DFT results

* fourth transition state in the aqueous cleavage of the Zr-O bond of Zr(OH)2F-OZr(OH)3 (a cluster model of ZrO2) by H2O2 (keeping its O-O bond), 3 further explicit waters, etchant at 1 mol/L, a path on which the metal first binds the new group; at this point: 2 H transfers: ωB97M-V/SMD//B3LYP-D4 WBI(Zr–O_leaving) 0.66, partial charge on the central Zr from IAO population analysis 1.81 e, leaving O atom charge (IAO) -0.84 e
* the second transition state in the aqueous cleavage of the Zr-O bond of Zr(OSiH3)2(OH)-OSiH3 (a cluster model of a silicate of Zr) by HF with H3O⁺, 3 further explicit waters, etchant at 1 mol/L, its parts already together, a path on which the metal first binds the new group; at this point: 2 H transfers: ωB97M-V/SMD//B3LYP-D4 WBI(Zr–O_leaving) 0.78, partial charge on the central Zr from IAO population analysis 1.75 e, leaving O atom charge (IAO) -0.95 e